Computed values

bixbyite In2O3 [Ia-3], O vacancy; r2SCAN with HSE06 band edges (remark: further charges may be stable); unpaired electrons (charge +2): 0.00; unpaired electrons (charge +1): 1; unpaired electrons (charge 0): 0.00
potassium germyl [P21/m, no. 11], point defect Vac(H), 2e Wyckoff site, (x, y, z) = (0.72, 0.25, 0.84); r2SCAN with HSE06 band edges (remark: From another starting structure this defect rearranged the whole cell, so a lower form exists, its energies are upper limits, and its levels may be wrong); unpaired electrons (charge +1): 0.00; unpaired electrons (charge 0): 1; unpaired electrons (charge -1): 0.00
C7H14N2O4 [P-1], H vacancy, site 2i at -0.01 0.18 0.97; r2SCAN+rVV10 with HSE06 band edges; unpaired electrons (charge +1): 0.00; unpaired electrons (charge 0): 1; unpaired electrons (charge -1): 0.00
vysotskite (palladium sulfide), point defect As(S); r2SCAN with HSE06 band edges; unpaired electrons (charge +1): 0.00; unpaired electrons (charge 0): 1; unpaired electrons (charge -1): 0.00
Cu2ScGaO4 [P-3m1, no. 164], point defect Vac(Sc); r2SCAN with HSE06 band edges (remark: further charges may be stable); unpaired electrons (charge -2): 1; unpaired electrons (charge -3): 0.00
Cu2ScInO4 [P-3m1, no. 164], point defect Cu(Sc); r2SCAN with HSE06 band edges (remark: further charges may be stable); unpaired electrons (charge 0): 2; unpaired electrons (charge -1): 1
lutetium tantalate [I41/a, no. 88], point defect Zr(Lu); r2SCAN with HSE06 band edges; unpaired electrons (charge +1): 0.00; unpaired electrons (charge 0): 1; unpaired electrons (charge -1): 0.00
delafossite copper scandium oxide [R-3m, no. 166], point defect Vac(Sc); r2SCAN with HSE06 band edges (remark: further charges may be stable); unpaired electrons (charge -2): 1; unpaired electrons (charge -3): 0.00
CsTaB2O6 [Pmn21, no. 31], point defect O(i); r2SCAN with HSE06 band edges; unpaired electrons (charge +2): 2; unpaired electrons (charge +1): 1; unpaired electrons (charge 0): 0.00; unpaired electrons (charge -2): 0.00
frankdicksonite (barium fluoride), point defect Mn(Ba); r2SCAN with HSE06 band edges; unpaired electrons (charge +3): 2; unpaired electrons (charge +2): 3; unpaired electrons (charge +1): 4; unpaired electrons (charge 0): 5; unpaired electrons (charge -1): 4; unpaired electrons (charge -2): 5
Ca2LaNbO6 [Pc], Ti on Nb's site; r2SCAN with HSE06 band edges; unpaired electrons (charge +1): 0.00; unpaired electrons (charge 0): 1; unpaired electrons (charge -1): 0.00
silicon, point defect N(Si); r2SCAN with HSE06 band edges (remark: further charges may be stable); unpaired electrons (charge 0): 1; unpaired electrons (charge -1): 0.00
4H-tin disulfide, point defect Al(Sn); r2SCAN+rVV10 with HSE06 band edges; unpaired electrons (charge +1): 0.00; unpaired electrons (charge 0): 1; unpaired electrons (charge -1): 0.00
antifluorite lithium oxide, point defect Cu(Li); r2SCAN with HSE06 band edges; unpaired electrons (charge +2): 2; unpaired electrons (charge +1): 1; unpaired electrons (charge 0): 0.00; unpaired electrons (charge -1): 1
Sr2MgAs2 [Cmc21], O on As's site, site 4a at 0 0.17 0.73; r2SCAN+rVV10 with HSE06 band edges; unpaired electrons (charge +1): 0.00; unpaired electrons (charge 0): 1; unpaired electrons (charge -1): 0.00
Y6TeO12 [R-3], Te on Y's site; r2SCAN with HSE06 band edges (remark: further charges may be stable); unpaired electrons (charge +3): 0.00; unpaired electrons (charge +2): 1; unpaired electrons (charge +1): 0.00
Sr2Al2O5 [Ima2, no. 46], point defect Ti(Al), Wyckoff position 4a (0, 0, 0.5); r2SCAN with HSE06 band edges (remark: further charges may be stable); unpaired electrons (charge +1): 0.00; unpaired electrons (charge 0): 1
Ba2Bi2O7 [Imma, no. 74], point defect Mn(Bi), 4b site (0, 0, 0.5); r2SCAN with HSE06 band edges (remark: further charges may be stable); unpaired electrons (charge +2): 2; unpaired electrons (charge +1): 1
BaCl2·H2O [Pnma, no. 62], point defect N(O); r2SCAN with HSE06 band edges; unpaired electrons (charge +1): 0.00; unpaired electrons (charge 0): 1; unpaired electrons (charge -1): 0.00
chalcopyrite ZnGeAs2 [I-42d], V on Zn's site; r2SCAN with HSE06 band edges; unpaired electrons (charge +1): 2; unpaired electrons (charge 0): 3
KBaYSi2O7 [P21/c, no. 14], point defect Al(Si), 4e Wyckoff site, (x, y, z) = (0.33, 0.73, 0.38); r2SCAN with HSE06 band edges; unpaired electrons (charge +1): 0.00; unpaired electrons (charge 0): 1; unpaired electrons (charge -1): 0.00
ScAl3N4 [Cm, no. 8], point defect Al(Sc); r2SCAN with HSE06 band edges (remark: further charges may be stable; Its formation energy is below zero at every Fermi level, so either the crystal takes up this defect in bulk, or a competing phase that would limit it isn't listed); unpaired electrons (charge +1): 1; unpaired electrons (charge 0): 0.00
CuMg2InS4 [I-42m, no. 121], point defect N(S); r2SCAN with HSE06 band edges (remark: further charges may be stable); unpaired electrons (charge 0): 1; unpaired electrons (charge -1): 0.00
BiScO4 [Cmmm], interstitial O; r2SCAN with HSE06 band edges; unpaired electrons (charge +2): 0.00; unpaired electrons (charge +1): 1; unpaired electrons (charge 0): 0.00